Computed values

compound; functional; Hirshfeld charge on Cr in the product [e]
addition channel of the gas-phase CrO2Cl2 + H2O reaction leading to CrO(OH)2Cl2; ωB97X-D3(BJ); 0.72